| crystal | space group | system | theory | result |
|---|---|---|---|---|
| Ti2N | P42/mnm | Cd migration by the vacancy mechanism, on Ti's site, paired with a vacancy of Ti | r2SCAN | Cd magnetic moment at the saddle point 0 Bohr magnetons; V_rel (saddle point) 3.3 Å^3; shortest Cd-N interatomic distance at the saddle point 2.52 angstrom; shortest Cd-Ti interatomic distance at the saddle point 2.66 angstrom |
| Ti | P63/mmc | Cd on Ti's site | r2SCAN | Cd magnetic moment 0 Bohr magnetons; d_min(Cd-Ti) 2.91 angstrom |